* (Al, Cl) co-doped rutile TiO2 with 1 Al replacing Ti and 1 Cl replacing O in 16 formula units, single-domain Cm phase, lowest-energy configuration sampled, clamped at its stress-free lattice, 0 K, parent rutile axes ordered a ≤ b: DFT-LDA (remark: the same calculation in r2SCAN+rVV10 missed its lab check; the rutile cell can't hold a distortion that may lower it; a very soft mode makes the permittivity uncertain along one axis; the cell is polar, so this may be a frozen ferroelectric's response; undoped rutile TiO2 comes out much too soft) average static dielectric constant 333, static k-value in the a direction 210, static dielectric tensor component εbb 210, c-axis static κ 580
* rutile TiO2/GeO2 (100) superlattice, period of 1 + 3 cation planes, zero-stress cell, P2/m symmetry, axes of the ideal rutile cell, single domain, constant strain, T = 0 K: r2SCAN+rVV10 with PBEsol's Born charges and ε∞ (remark: this method missed its lab check; undoped rutile TiO2 comes out much too soft) average static dielectric constant 30.3, cross-plane static dielectric constant κ 18.6, static k-value in the a direction 18.6, static dielectric tensor component εbb 20.3, c-axis static κ 52.1
* polar orthorhombic (Pca21) Hf0.5Zr0.5O2 with Gd on 6.25% of the cation sites and compensating vacancies on 1.56% of the O sites, (001) film at -2% biaxial strain, one quasi-random Hf15Zr15Gd2O63 cell: GGA-PBEsol (remark: not checked against measurements) tr(ε^S)/3 (static, relative) 23.0, out-of-plane static relative permittivity of the film, strain-clamped 25.4, tr(ε∞)/3 5.27, static dielectric constant along the long a axis at fixed strain 19.8, static dielectric constant along b at fixed strain 23.9, static dielectric constant parallel to the polarization axis c at constant strain 25.4
* monoclinic (P21/c) ZrO2 with Er on 6.25% of the cation sites and compensating vacancies on 1.56% of the O sites, clamped to the polar phase's (001) plane at -2% biaxial strain, in its own lowest orientation, one quasi-random Zr30Er2O63 cell: r²SCAN (remark: not checked against measurements) tr(ε^S)/3 (static, relative) 18.7, zero-frequency out-of-plane permittivity, strain-clamped, with the long axis along the film normal and an in-plane twofold axis 16.2, tr(ε∞)/3 4.79, minimum principal static dielectric constant (clamped, constant strain) 16.0, middle eigenvalue of the static dielectric tensor at fixed strain 19.6, largest principal static dielectric constant at fixed strain 20.4
* Fe-doped m-ZrO2 (P21/c), 6.25 cat% Fe, with 1.56% compensating O vacancies, zero external stress, random alloy modelled by one Zr30Fe2O63 SQS: r²SCAN tr(ε^S)/3 (static, relative) 20.4, minimum principal static dielectric constant (clamped, constant strain) 17.3, middle eigenvalue of the static dielectric tensor at fixed strain 21.3, largest principal static dielectric constant at fixed strain 22.5
* polar orthorhombic (Pca21) Hf0.5Zr0.5O2 with Sr on 3.12% of the cation sites and compensating vacancies on 1.56% of the O sites, (111) film at +2% biaxial strain, one quasi-random Zr16Hf15SrO63 cell: DFT-LDA (remark: not checked against measurements) tr(ε^S)/3 (static, relative) 25.4, out-of-plane static relative permittivity of the film, strain-clamped 24.6, tr(ε∞)/3 5.26, static dielectric constant along the long a axis at fixed strain 21.8, static dielectric constant along b at fixed strain 27.1, static dielectric constant parallel to the polarization axis c at constant strain 27.3
* monoclinic (P21/c) Hf0.5Zr0.5O2, clamped to the polar phase's (011) plane at -3% biaxial strain, in its own lowest orientation, one quasi-random Hf16Zr16O64 cell: GGA-PBEsol (remark: not checked against measurements) tr(ε^S)/3 (static, relative) 20.5, static permittivity normal to the film (at fixed strain, with its long axis at about 45° to the film's normal, its twofold axis in the film's plane and the normal within its acute angle) 18.9, tr(ε∞)/3 5.11, minimum principal static dielectric constant (clamped, constant strain) 16.5, middle eigenvalue of the static dielectric tensor at fixed strain 20.3, largest principal static dielectric constant at fixed strain 24.5
* tetragonal (P42/nmc) Hf0.5Zr0.5O2 with Mg on 3.12% of the cation sites and compensating vacancies on 1.56% of the O sites, clamped to the polar phase's (111) plane at 0% biaxial strain, in its own lowest orientation, one quasi-random Zr16Hf15MgO63 cell: DFT-LDA (remark: the same calculation in r2SCAN+rVV10 missed its lab check) tr(ε^S)/3 (static, relative) 45.6, strain-clamped static relative permittivity normal to the film, c axis at about 55° to the normal 44.9, minimum principal static dielectric constant (clamped, constant strain) 20.2, middle eigenvalue of the static dielectric tensor at fixed strain 56.6, largest principal static dielectric constant at fixed strain 60.2